{"compound": "high-temperature tetragonal niobium oxyphosphate", "method": "RS-DDH", "theoretical lowest direct band-gap energy E_dir [eV]": 6.058}
{"compound": "Sr2ScLaIr", "space_group": "#123", "method": "DFT (r2SCAN)", "formation enthalpy [eV/atom]": 0.03}
{"compound": "TiNb3C2", "space_group": "#156", "method": "mBEEF", "theoretical bandgap [eV]": 0.00}
{"compound": "PdAuNiSn2", "space_group": "P3m1", "method": "DFT-PBEsol", "density of states within about 0.2 eV of the Fermi energy [states/eV per atom]": 0.409}